We ran DFT (r2SCAN) on decohesion at a (100) layer of interstitial oxygen atoms in titanium mononitride (space group #225) (O coverage 2.79 nm⁻², i.e. 1 per 4 surface primitive cells, neutral supercell, 2.12 Å interplanar spacing at the cut, both fracture faces terminated by Ti and N) (remark: not checked against measurements) and found that its change in the rigid work of separation per O atom (from the pure crystal's) is -2.29 eV, its peak traction (in rigid separation) is 18.2 GPa and its relative change in the peak traction (from the pure crystal's) is -43.3 %.